Calculations on Zr5Ru3 in P4/mmm, #123 with PBEsol yield a calculated band gap Eg of 0.0 eV. With r2SCAN+D3(BJ), we obtain for Bi4Se4I3Br in Cm, #8 a calculated band gap Eg of 1.6 eV.